Calculations on an Au_Ag center (site 4 of 5) in monoclinic Ag₅Al₇ in Pm, no. 6 (1 in every 10 substituted) with SevenNet-0 (machine-learned potential) yield a substitution energy E_sub of -0.71 eV.
Calculations on a Ti_Al center in hexagonal AlB₂ (aluminum diboride) in P6/mmm, no. 191 (1 in every 24 substituted) with DFT-LDA (remark: doubtful: it includes the strain energy of another functional's geometry) yield a substitution energy E_sub of -2.60 eV.
With rev-vdW-DF2, we obtain for a Cu_Rh center (site 2 of 2) in tetragonal La₈Rh₅Ag in I4̄, no. 82 (1 in every 10 substituted) (remark: doubtful: it includes the strain energy of another functional's geometry) a substitution energy E_sub of 1.32 eV.
With DFT (PBEsol), we obtain for a P_Se center in tetragonal La₅CSe₄ in I4, no. 79 (1 in every 12 substituted) a substitution energy E_sub of 0.77 eV.
Calculations on a Be_Al center (site 2 of 3) in rhombohedral ordered Ga₀.₆₂₅Al₀.₃₇₅As in R3m, no. 160 (1 in every 9 substituted) with r2SCAN meta-GGA (remark: doubtful) yield a substitution energy E_sub of 1.30 eV.
Calculations on a Ba_Sr center (15-fold site) in monoclinic Sr₃Cu₄Al₂ in C2/m, no. 12 (1 in every 9 substituted) with r2SCAN meta-GGA yield a substitution energy E_sub of 0.24 eV.
With rVV10, we obtain for a Ge_As center in trigonal Sb₄AsTe₇ in P3̄m1, no. 164 (1 in every 4 substituted) a substitution energy E_sub of -0.60 eV.
Calculations on an In_Ge center in trigonal Sr₃Ga₃Ge₂TaO₁₄ in P321, no. 150 (1 in every 4 substituted) with DFT (PBEsol) yield a substitution energy E_sub of 4.21 eV.